Computed values

Within HSE06, Heusler TiFe2Sn [Fm-3m] (+3.6% shear strain between [001] and [110]) (remark: without LO-TO splitting) is found to have a highest-frequency Γ mode without LO–TO splitting of 302 cm-1.